Ir2HgGa [Fm-3m] / MS-B86bl (remark: doubtful) / D(E) averaged from about 0.4 eV below to about 0.4 eV above E_F 0.415 states/eV per atom
LaInS2 (lanthanum indium sulfide) [#166], +3% biaxial strain in the (0001) plane / r2SCAN meta-GGA (remark: doubtful) / CBM effective mass 0.90 m₀
intermetallic W3Au [#223], +1.6% uniaxial strain along [111], other dimensions held / r2SCAN meta-GGA / energy difference ΔE with respect to the unstrained lattice 4.027 meV atom⁻¹ / stress along the uniaxial loading direction (positive for tension) 5.047 GPa
monoclinic Ba2BiSbO6 / DFT (PBEsol) (remark: without LO-TO splitting) / ω_max(Γ) 663 1/cm
Y4Hf3Si3O18 [#8], on the lattice of Y4Hf3Ti3O18 / DFT (PBEsol) (remark: doubtful) / CBM effective mass 0.98 m₀
PdIn2Br4Cl2 [I4/mmm], -1% uniaxial strain along [001] / DFT-LDA / energy difference ΔE with respect to the unstrained lattice 0.156 meV atom⁻¹ / stress along the uniaxial loading direction (positive for tension) -0.065 GPa
Ti2Ir2In [P4/mbm] / DFT-LDA (remark: doubtful: it includes the strain energy of another functional's geometry) / E_form -0.67 eV atom⁻¹
intermetallic Rh6ZnPt [#65] / MACE-MPA-0 (machine-learned potential) (remark: without LO-TO splitting) / ω_max(Γ) 221 1/cm